Calculated properties

compound, space group, system, functional, remark, maximum zone-center phonon frequency (no LO-TO splitting) [1/cm]
Co4CuAgAl2, Cmmm, "+4.5% biaxial strain in the (001) plane, other dimensions held", r²SCAN, without LO-TO splitting, 291
dilanthanum triselenide (La2Se3), C2/c, -, GGA-PBEsol, without LO-TO splitting, 184